{"compound": "orthorhombic Zn2Rh3Sc3Mg", "space_group": "Amm2", "method": "DFT (PBEsol)", "density of states within about 0.2 eV of the Fermi energy [states/eV per atom]": 0.638}
{"compound": "monoclinic In3Cd2ZnTi", "space_group": "C2/m", "method": "hybrid DFT (HSE06)", "density of states within about 0.2 eV of the Fermi energy [states/eV per atom]": 0.284}
{"compound": "monoclinic TiMoSe3Te", "space_group": "Cm", "method": "DFT-LDA", "density of states within about 0.2 eV of the Fermi energy [states/eV per atom]": 0.701}
{"compound": "Sr2AgAuBi2", "space_group": "P-4m2", "system": "+1% uniaxial strain along [100]", "method": "DFT (r2SCAN)", "density of states within about 0.2 eV of the Fermi energy [states/eV per atom]": 0.056, "strain energy Es [meV atom⁻¹]": 0.418, "uniaxial stress (+ tensile, − compressive) [GPa]": 0.437}
{"compound": "tetragonal NbTiN2", "space_group": "P4/mmm", "system": "-1.6% biaxial strain in the (001) plane", "method": "LAK", "density of states within about 0.2 eV of the Fermi energy [states/eV per atom]": 0.445, "avg. Fermi velocity vF [10⁵ m/s]": 7.944}
{"compound": "WTaTe4", "space_group": "Cmm2", "system": "on the lattice of WTiTe4", "method": "OFR2", "density of states within about 0.2 eV of the Fermi energy [states/eV per atom]": 0.541}
{"compound": "tetragonal tantalum hemicarbide", "space_group": "I4/mcm", "system": "on the lattice of Ta2B", "method": "DFT (r2SCAN)", "density of states within about 0.2 eV of the Fermi energy [states/eV per atom]": 0.445}
{"compound": "tetragonal Sn4CoFe", "space_group": "I422", "method": "DFT (PBEsol)", "density of states within about 0.2 eV of the Fermi energy [states/eV per atom]": 0.743, "degree of spin polarisation around EF [%]": -35.48, "maximum spin magnetic moment on a single atom [μB]": 1.194}
{"compound": "monoclinic Au6MnHf", "space_group": "C2/m", "method": "OFR2", "density of states within about 0.2 eV of the Fermi energy [states/eV per atom]": 0.379, "degree of spin polarisation around EF [%]": -11.05, "maximum spin magnetic moment on a single atom [μB]": 4.121}
{"compound": "BaMg5Hg2", "space_group": "Immm", "method": "OFR2", "density of states within about 0.2 eV of the Fermi energy [states/eV per atom]": 0.531}
{"compound": "B2 ZrCu", "method": "LDA (VWN)", "density of states within about 0.2 eV of the Fermi energy [states/eV per atom]": 1.341, "avg. Fermi velocity vF [10⁵ m/s]": 3.098}
{"compound": "trigonal ordered YAs0.5Sb0.5", "space_group": "P3m1", "system": "at 1.5 GPa", "method": "DFT (PBEsol)", "density of states within about 0.2 eV of the Fermi energy [states/eV per atom]": 0.185}